First-principles data

compound, symmetry, method, remark, calculated absorption onset energy minus bandgap [eV], photon energy at which the direct absorption coefficient reaches 10 μm⁻¹ [eV], coefficient of direct absorption for 589 nm light [per μm], ideal solar cell efficiency for a 0.5 μm thick absorber with direct absorption only [%]
ErNiNpO6, P-31c, r2SCAN+U shifted to the HSE06 gap, 4f levels left out, 0.04, 3.42, 0.00, 7.2
SiTe3Ti, R-3, r2SCAN+rVV10 shifted to the HSE06 gap, -, 0.30, 1.46, 44, 24.1